First-principles data

| Compound | Symmetry | Theory | Remark | ΔE_mix vs. Pmn21 Al2NP and Pmn21 Al2NAs [meV/atom] |
|---|---|---|---|---|
| monoclinic Al4N2AsP | No. 9 | hybrid DFT (HSE06) | doubtful: it includes the strain energy of another functional's geometry | 3.263 |